ThCu2 in P6/mmm by PBEsol → ΔEf -0.2 eV per atom
Al3 As2 Ga3 N4 in No. 25, +2% uniaxial deformation along [010], cell otherwise fixed by MS2 → density of states within about 0.4 eV of the Fermi energy 0.094 states/eV per atom
Al6 Ni2 Pt1 Rh3 in No. 99, under biaxial strain of -2.25% in the (001) plane, other dimensions fixed by r2SCAN → density of states within about 0.4 eV of the Fermi energy 0.341 states/eV per atom, strain energy per atom 17.93 meV per atom, average in-plane stress (σxx + σyy)/2 (tensile > 0) -10.42 GPa
Ga1 In2 P3 in No. 156 by GW (G0W0 from PBE) → calculated Eg^dir 1.226 eV
Ge3Si3N8 in R3, +1.5% uniaxial strain along [0001], other dimensions held by HSE06@PBE → calculated bandgap 4.4 eV
Mo2 Re1 S8 Ta1 in No. 25, +1% equibiaxial strain in (010) by LDA → mh* (harmonic average over directions) 0.647 mₑ
Mg1 O4 Sc2 in No. 139 by SevenNet-l3i5 (machine-learned potential) → cell volume per atom 11 Å3/atom
As1 In2 Sb1 Se3 Te3, 2D sheet, in the Ga2SbAsSe3Te3 lattice by LDA → calculated Eg^dir 0.494 eV